Computed values

rMS-RPBEl gives HgCd2BeTe4 in I-42m a hole effective mass (harmonic mean over directions) of 0.183 m0 and an enthalpy of mixing ΔH_mix from the I-42m end members BeCd3Te4 and BeHg3Te4 of 1.706 meV/atom.
BLYP gives a (1 1 0)-oriented Zn2NiRh surface in Fm-3m (d_slab = 4.1 Å) a theoretical band gap of 0.00 eV.
r2SCAN gives a neutral O vacancy (site 3 of 8) in Ti3SiO8 in Cm (36-atom cell) a total spin magnetic moment of the cell of 2 μB and a highest spin magnetic moment among all atomic sites of 0.570 μB.
r2SCAN predicts that the (010) surface of La2RhGa in P21/m (5.9 Å film) has a mean nearest-neighbour distance of 2.687 angstrom, a slab thickness between the outermost nuclei of 4.229 angstrom and a shortest nearest-neighbor distance of 2.506 angstrom.
PBEsol+DMFT predicts that PtCo4Mo in F-43m has a maximum PM-phase persistent d-shell moment of 0.572 μB and a maximum short-time (τ = 0) d-shell moment of 1.822 μB.
SevenNet-l3i5 (machine-learned potential) gives CoMn4Ti5 in P4/mmm a wavenumber of the lowest-lying optical phonon at the Brillouin zone centre (negative if imaginary) of 64.72 cm^-1.
HSE12s predicts that the (001) surface of V2MoGe6 in C222 (19.7 Å film) (remark: doubtful: it includes the strain energy of another functional's geometry) has a surface energy σ of 0.30 J/m².
PBEsol predicts that ZnAuCa4 in P4/mmm has a formation enthalpy of -0.35 eV/atom.
PET-OMat-S (machine-learned potential) gives HfTaMnAu9 in I4/mmm a G_Hill of 12.20 GPa, an E_VRH of 35.51 GPa, a highest Γ-point phonon frequency of the simulation cell of 136.4 cm^-1, an enthalpy of mixing ΔH_mix from the P4/mmm end members Hf2MnAu9 and Ta2MnAu9 of -1.556 meV/atom, a Poisson's ratio (Hill) of 0.456 and a speed of sound (longitudinal, polycrystalline) of 3.000 km s⁻¹.
PBEsol gives the (110) surface of MoRh in P4/mmm (9.6 Å film) a N(E) within ~0.2 eV of E_F of 1.010 states/eV per atom.
rVV10 gives Zn substituting for Si in NbSiSe in P4/nmm (1 in 8) a ΔE_sub of 0.62 eV.
DD-RSH-CAM predicts that Al4SrO7 in C2/c has a theoretical largest energy gap near the Fermi level of 8.072 eV and a theoretical E_gap (HOMO-LUMO) of 8.072 eV. Measurements on Al4SrO7 (C2/c) find an optical gap of 5.11 eV (powder, doped with 15% Dy3+, combustion synthesis, UV absorption).
HSE06 predicts that bismuth-site zinc (Zn_Bi) (site 2 of 2) in TaBiO4 in P-1 (substituted fraction x = 1/4) (remark: doubtful: it includes the strain energy of another functional's geometry) has a ΔE_sub of 1.97 eV.
HSE06 predicts that ScNi7 in P-6m2 has a N(E) within ~0.4 eV of E_F of 0.326 states/eV per atom, a near-E_F spin polarization of -37.40 % and a highest spin magnetic moment among all atomic sites of 0.984 μB.
PET-OMat-S (machine-learned potential) predicts that Ni4Rh5 in I4/mmm has a formation enthalpy of 0.05 eV/atom.
vdW-DF-cx predicts that VNa2KO4 in I-42m has an average electron effective mass of 2.13 m0.
OFR2 gives Bi substituting for Sn in CdSnO3 in P21/m (1 in 6) (remark: doubtful: the moment doesn't fit the electron count, so bands are partly filled on this k-mesh) a total spin magnetic moment of the cell of 0.862 μB and a highest spin magnetic moment among all atomic sites of 0.129 μB.
LDA predicts that a (001) thin film of MoTa3 (parent-cubic {332} orientation, with a thickness of about 11 Å) has a N(E) within ~0.2 eV of E_F of 0.905 states/eV per atom.
r2SCAN gives the (010) surface of In2PSb in P21/m (5.5 Å film) a mean nearest-neighbour distance of 2.792 angstrom, a slab thickness between the outermost nuclei of 3.557 angstrom and a shortest nearest-neighbor distance of 2.677 angstrom.
rev-vdW-DF2 predicts that selenium-site arsenic (As_Se) in ZrVS2Se2 in P-3m1 (x_As = 25%) has a N(E) within ~0.4 eV of E_F of 0.464 states/eV per atom, a near-E_F spin polarization of 23.39 %, a total spin magnetic moment of the cell of 1 μB and a highest spin magnetic moment among all atomic sites of 1.091 μB.
r2SCAN predicts that TaCo8 in I4/mmm has a formation enthalpy of 0.01 eV/atom.
r2SCAN predicts that a (100) thin film of TaMg2N3 (~10 Å slab cut parallel to {11-20} of the hexagonal parent structure, with Cd occupying the outermost Mg sites) has an EA of 3.17 eV.
r2SCAN+SOC predicts that a (1 1 1)-oriented In2Rh surface in Fm-3m (d_slab = 14.5 Å) (remark: doubtful) has a N(E) within ~0.2 eV of E_F of 0.574 states/eV per atom.
r2SCAN predicts that a neutral aluminum-on-nickel antisite (Al_Ni) (4-fold site) in Al2Ni2Y in I4/mmm (30-site supercell) has a N(E) within ~0.4 eV of E_F of 0.647 states/eV per atom.
r2SCAN predicts that the (10-10) surface of Mg3ZrCu4 in R-3m (5.1 Å film) (remark: doubtful: the cells may differ in a second way, such as a distortion that only some of them made, so their differences needn't come from the stated change) has a WF of 3.58 eV.
PBEsol gives Zn2Cd2Mg2Se5S in C2 a speed of sound (longitudinal, polycrystalline) of 4.194 km s⁻¹, a transverse acoustic velocity v_T in polycrystalline form of 2.016 km s⁻¹ and a θ_D^el of 231.1 K.
PBEsol gives MnIn4CuSe8 in R3m a unit-cell edge length a of 7.831 angstrom and a c-axis lattice parameter of 19.00 angstrom.
HSE06 predicts that the (100) surface of CaRuCoSi2 in I-4m2 (10.0 Å film) has a theoretical band gap of 0.00 eV.
r2SCAN gives Pt3Te8 in R-3 a N(E) within ~0.4 eV of E_F of 0.459 states/eV per atom.
PBEsol predicts that rhodium-site zinc (Zn_Rh) in CsCl-type AlRh (substituted fraction x = 1/32) (remark: doubtful) has a ΔE_sub of 2.56 eV.
MS-PBEl gives Co4LaB4 in P4_2/n (remark: doubtful: it includes the strain energy of another functional's geometry) a formation enthalpy of -0.38 eV/atom.
r2SCAN predicts that a (001) thin film of MoNb2Ti4 (~12 Å slab cut parallel to the {11-20} planes of the hexagonal parent structure) has a N(E) within ~0.2 eV of E_F of 1.340 states/eV per atom.